Simulation summary

At the PBEsol ΔSCF on r²SCAN+rVV10 geometries level, a surface Ru atom (bonded to 9 Ru, and to Al of the adsorbate; level with the adsorbate-free surface's top heavy atom) beside intact adsorbed AlMeCl2 on bare (0001)-oriented ruthenium surface (adsorbate coverage of 0.99 per nm²) (remark: its lab check passed, but had no case like this; at best metastable, as a reacted form is lower) shows a core-level Ru 3d5/2 binding energy (from the Fermi level, calibrated to one measured line) of 279.54 eV and a core-level Ru 3d5/2 binding-energy shift (relative to the substrate's own line) of -0.45 eV.